First-principles data

SrRhCoSi2 (I-4m2), (100) surface, 8.0 Å film by r2SCAN meta-GGA → density of states within about 0.2 eV of the Fermi level 0.496 states/eV per atom
(1 1 0)-oriented tetragonal Ta4Ru surface (I4/m), 15.3 Å film by DFT (PBEsol) → density of states within about 0.2 eV of the Fermi level 0.943 states/eV per atom
NiSe, (0001) slab, about 8 Å thick by DFT-LDA → density of states within about 0.2 eV of the Fermi level 0.815 states/eV per atom
tetragonal MgLaSn (P4/nmm) by DFT (PBEsol) → density of states within about 0.2 eV of the Fermi level 0.875 states/eV per atom, shear modulus (Hill average) 29.30 GPa, Young's modulus (Hill average) 74.78 GPa, elastic constant C11 99.08 GPa, elastic constant C12 33.73 GPa, elastic constant C13 39.58 GPa
(11-20)-oriented hexagonal TiIrGe surface (P-6m2), 8.5 Å film by HSE06 hybrid DFT → density of states within about 0.2 eV of the Fermi level 0.764 states/eV per atom
(1 0 0)-oriented tetragonal Pt8Al surface (I4/mmm), 16.5 Å film by r2SCAN+SOC → density of states within about 0.2 eV of the Fermi level 0.983 states/eV per atom
Zr4BTe4 (C2/m), (010) surface, 5.6 Å film by HSE06 hybrid DFT → density of states within about 0.2 eV of the Fermi level 0.272 states/eV per atom
(1 0 0)-oriented marcasite-type RuN2 surface, 4.1 Å film by TM → density of states within about 0.2 eV of the Fermi level 0.643 states/eV per atom